| Formula | Symmetry | Case | Theory | Remark | Result | experimental value |
|---|---|---|---|---|---|---|
| silver rhodium sulfide (AgRhS2) | R3m, No. 160 | - | the Wannier-Mott model (on r2SCAN's masses and permittivity) | by the Wannier-Mott model | calculated binding energy of the exciton that the optical gap counts 0.01 eV | - |
| intermetallic MgIn | P4/mmm, No. 123 | - | r2SCAN+rVV10 | - | net moment 0.00 μB/atom | - |
| Fe3Ni2 | P4/mmm | - | r²SCAN | - | net moment 1.95 μB/atom | Fe0.6Ni0.4 (alloy, Fm-3m): saturation moment per atom 1.82 μB |
| zirconium aluminum carbide (Zr4AlC3) | P63/mmc, No. 194 | isolated Mn solute atom | r²SCAN | - | heat of solution of Mn 0.92 eV; heat of solution of Mn at saturation 1.11 eV; change of volume by one atom of Mn 2.4 Å³ | - |
| B2 YRh | Pm-3m | - | r²SCAN | - | shear modulus 35 GPa; Young's modulus 96 GPa | - |
| Ag3AsSe4 | Pmn21 | - | HSE | - | calculated band gap 0.92 eV | - |
| Hg2CdO2(SeO4) | P-1, No. 2 | - | r2SCAN+rVV10 | - | shear modulus 17 GPa; Young's modulus 47 GPa | - |
| titanium vanadium germanide (Ti4VGe3) | I4/mcm, No. 140 | - | r²SCAN | - | bulk modulus 145 GPa | - |
| D019 MoRh3 | P63/mmc, No. 194 | (20-21) face | r²SCAN | - | work function 4.89 eV | - |
| titanium niobium carbide (Ti5NbC6) | C2/m, No. 12 | - | r²SCAN | - | net moment 0.00 μB/atom | - |
| Y4N2Se2S | C2/m, No. 12 | - | r²SCAN | - | bulk modulus 77 GPa | - |
| CrIn3Al8Sb12 | P1 | - | r2SCAN+rVV10 | the magnetic order is undecided | largest atomic moment 3.40 μB; magnetisation 0.05 T; size of the spin polarisation at Fermi level 100 %; lead of parallel spins over the best other order 1 meV per magnetic atom | - |